{"formula": "CoNiPt2", "sg": "P-6m2", "xc": "PBEsol", "density of states within about 0.2 eV of the Fermi level [states/eV per atom]": 1.264, "spin polarisation near the Fermi level [%]": -68.97, "largest spin moment on one atom [μB]": 1.948}
{"formula": "PtCo4Mo", "sg": "F-43m", "case": "(001)-plane biaxial strain: +3%, cell clamped out of plane", "xc": "r²SCAN", "remark": "doubtful", "density of states within about 0.2 eV of the Fermi level [states/eV per atom]": 1.054, "spin polarisation near the Fermi level [%]": -45.21, "largest spin moment on one atom [μB]": 1.965, "orbital moment of the most magnetic element [μB]": 0.071, "energy relative to the unstrained cell [meV/atom]": 30.69, "mean in-plane stress, positive in tension [GPa]": 12.72}
{"formula": "Cr2Ta3", "sg": "I4/mmm", "case": "at the lattice parameters of V3Cr2", "xc": "optB88-vdW", "density of states within about 0.2 eV of the Fermi level [states/eV per atom]": 0.684}
{"formula": "GaPtMo", "sg": "Cmmm", "case": "under uniaxial strain of -1% in the [100] direction", "xc": "MS-PBEl", "density of states within about 0.2 eV of the Fermi level [states/eV per atom]": 0.525}
{"formula": "Cd3SeTe2", "sg": "I4/mmm", "case": "pressure: 3 GPa", "xc": "WC", "density of states within about 0.2 eV of the Fermi level [states/eV per atom]": 0.368}
{"formula": "Sn4Pd2CaSrSi2", "sg": "C2", "xc": "optB88-vdW", "density of states within about 0.2 eV of the Fermi level [states/eV per atom]": 0.368}
{"formula": "Rh5Hf", "sg": "Cmmm", "case": "pressure: 6 GPa", "xc": "OFR2", "density of states within about 0.2 eV of the Fermi level [states/eV per atom]": 1.090}
{"formula": "AuRuTaMg", "sg": "F-43m", "xc": "LDA", "density of states within about 0.2 eV of the Fermi level [states/eV per atom]": 0.792, "mean Fermi velocity [10⁵ m/s]": 3.605}
{"formula": "Bi5InCa2", "sg": "I4/mmm", "xc": "PBEsol", "density of states within about 0.2 eV of the Fermi level [states/eV per atom]": 0.522}
{"formula": "PuGe", "sg": "Pnma", "case": "+1.5% isotropic strain within the (100) plane", "xc": "PBEsol", "density of states within about 0.2 eV of the Fermi level [states/eV per atom]": 3.046, "spin polarisation near the Fermi level [%]": 87.90, "largest spin moment on one atom [μB]": 5.028, "energy relative to the unstrained cell [meV/atom]": 2.949, "mean in-plane stress, positive in tension [GPa]": 1.228}
{"formula": "ZrFe4Hf", "sg": "F-43m", "case": "at the lattice parameters of HfFe4Pd", "xc": "LDA", "density of states within about 0.2 eV of the Fermi level [states/eV per atom]": 1.245, "spin polarisation near the Fermi level [%]": -25.51, "largest spin moment on one atom [μB]": 0.717}
{"formula": "Mg3Rh2", "sg": "P-3m1", "xc": "HSE12s", "density of states within about 0.2 eV of the Fermi level [states/eV per atom]": 0.243}